First-principles data

PBEsol predicts that cubic tantalum metal (Ta) [Fm-3m, #225] has a DOS near EF (about ±0.2 eV) of 1.203 states/eV per atom and a ⟨vF⟩ of 5.704 10⁵ m/s. r²SCAN gives cubic trizinc diantimonide (Zn3Sb2) [Pn-3m, #224] (remark: doubtful) a DOS near EF (about ±0.2 eV) of 0.234 states/eV per atom.